First-principles data

compound; symmetry; system; observed; method; remark; result
Zr₃TaN₂; Cmcm; neutral oxygen interstitial (Oᵢ), 24-atom cell, from the pure elements; -; r2SCAN+D3(BJ); -; formation energy E_f -4.7 eV
Zr₃Ni₄BiAsSb₂; I222; -; -; r2SCAN0; doubtful: it includes the strain energy of another functional's geometry; Zr₃Ni₄Bi₂Sb₂–Zr₃Ni₄As₂Sb₂ mixing energy (I4̄2m endmembers as reference) 11.40 meV/atom
KTbS2; R-3m; (11-20) surface, 8.0 Å film; -; SevenNet-0+D3(BJ) (machine-learned potential); -; E_surf 0.9 J m-2
RuNi; P3m1; (11-20) surface, 7.9 Å film; -; r2SCAN; -; E_surf 2.9 J m-2
GeSi₃C₃Sn; P3m1; neutral carbon vacancy (V_{C}) (site 2 of 6), 48-atom cell; -; HSE12s; -; electronic DOS in a window of about ±0.4 eV centered on the Fermi energy 0.103 states/eV per atom
ZrAu₃Al₂; P6₃/mmc; substitutional indium impurity at the gold site (In_{Au}) (11-fold site), 1 in 18; -; r2SCAN-L; -; electronic DOS in a window of about ±0.4 eV centered on the Fermi energy 0.414 states/eV per atom
rhombohedral Mn₅Al₈; -; -; formation enthalpy = -40.8 kcal/mol (298 K); HSE06; doubtful; ΔEf 0.0 eV atom⁻¹
Ca2Rh2Zn; C2/c; -; -; MACE-MPA-0 (machine-learned potential); -; "G_Hill 24.56 GPa; Hill-averaged Young's modulus 64.65 GPa; isotropic Poisson ratio (VRH) 0.316; polycrystalline longitudinal sound velocity 4.061 km/s; transverse sound velocity vt of the polycrystalline aggregate 2.106 km/s; Debye temperature from elastic constants 254.1 K"
Cd₂HgSe₂Te; Cm; -; -; r2SCAN; -; theoretical bandgap energy 0.4 eV
ScV₂B₆; P6/mmm; substitutional niobium impurity at the vanadium site (Nb_{V}), 1 in 12; -; HSE06; -; electronic DOS in a window of about ±0.4 eV centered on the Fermi energy 0.241 states/eV per atom
Hf₅In₃; P6₃/mcm; substitutional tungsten impurity at the hafnium site (W_{Hf}) (8-fold site), 1 in 20; -; BLYP; doubtful: it includes the strain energy of another functional's geometry; substitution energy E_sub 0.8 eV
Hf2CN4; P-3m1; (11-20) surface, 3.5 Å film; -; mTASK; -; conduction band minimum below the vacuum level 1.5 eV
Y₄SnPTe₂; P2/m; -; -; HSE06; -; electronic DOS in a window of about ±0.4 eV centered on the Fermi energy 0.259 states/eV per atom
4Hb-TaSe₂; -; substitutional gallium impurity at the tantalum site (Ga_{Ta}) (site 2 of 2), 1 in 12; -; rVV10; -; electronic DOS in a window of about ±0.4 eV centered on the Fermi energy 0.565 states/eV per atom
ZnCPN; Fdd2; -; -; HSE06; -; "D_calc 2.727 g/cm3; mean nearest-neighbour distance 1.531 Å; a 12.71 Å; unit cell dimension b 16.10 Å; length of lattice vector c 5.825 Å; nearest-neighbor distance averaged over N atoms 1.197 Å"
SrSnS₂; P2₁/m; -; -; PBEsol; -; "a 4.202 Å; unit cell dimension b 4.143 Å; length of lattice vector c 11.77 Å; D_calc 4.384 g/cm3; mean nearest-neighbour distance 2.830 Å; conventional unit-cell parameter β 90.61 °"
HfNbAu; P4/nmm; -; -; SevenNet-0 (machine-learned potential); -; "C11 151.9 GPa; C12 109.5 GPa; C13 112.7 GPa; C33 176.5 GPa; C44 11.97 GPa"
Ge₂O₃; R3̄; 2D sheet, 1 layer; -; r2SCAN+rVV10; -; directionally averaged hole effective mass (harmonic mean) 1.248 m_0
La4SbN2; Cmcm; -; -; SevenNet-l3i5 (machine-learned potential); -; bulk modulus 80 GPa
AgAuS₂; C2/m; -; -; HSE06; doubtful: it includes the strain energy of another functional's geometry; ΔEf -0.1 eV atom⁻¹
LiO₂Cl; P4₂/ncm; 2D sheet, 1 layer; -; rev-vdW-DF2; -; IP 5.4 eV
Pd₂Ni; C2/m; -; -; HSE06; -; magnetic moment per atom 0.6 μ_B/atom
Hf3TiSe8; P-3m1; As substituting for Se (site 3 of 4), 1 in 24; -; rVV10; -; substitution energy E_sub 1.5 eV
YMnPdSi₂ (100) surface; I4̄m2; 4.0 Å film; -; PBEsol; -; E_surf 1.9 J m-2
Ti₅Pt₄Pd (110) surface; P4/mmm; 7.9 Å film; -; HSE06; -; electronic DOS in a window of about ±0.2 eV centered on the Fermi energy 0.768 states/eV per atom
ordered Ge₀.₁₂₅Si₀.₈₇₅; Pmma; neutral silicon vacancy (V_{Si}) (site 5 of 5), 32-atom cell, Si-rich; -; r2SCAN; -; formation energy E_f 3.7 eV
ZrS₂; R3̄m; 2D sheet, 1 layer; -; HSE06+D3; -; "theoretical lowest direct bandgap 2.617 eV; directionally averaged hole effective mass (harmonic mean) 0.272 m_0"
GeSe; R3̄m; -; GeSe (Pnma): formation enthalpy = -50.3 kJ/mol (298.15 K); r2SCAN+rVV10; -; ΔEf -0.2 eV atom⁻¹
AlGeO₃; P3̄1m; -; -; HSE06; -; "a 4.817 Å; length of lattice vector c 5.793 Å; D_calc 4.211 g/cm3; mean nearest-neighbour distance 1.802 Å; minimum nearest-neighbour distance 1.779 Å"
MgSi₂O₅ (001) surface; Cmcm; 4.8 Å film; -; r2SCAN+D3(BJ)-ATM; -; IP 7.4 eV
FeNi₂GeO₆; R3; substitutional silicon impurity at the germanium site (Si_{Ge}), 1 in 4; -; r2SCAN+rVV10; doubtful: the cells may differ in a second way, such as a distortion that only some of them made, so their differences needn't come from the stated change; electronic DOS in a window of about ±0.4 eV centered on the Fermi energy 0.228 states/eV per atom
Ru₅Pt₂ (010) surface; Immm; 9.5 Å film; -; HSE06; -; theoretical bandgap energy 0.0 eV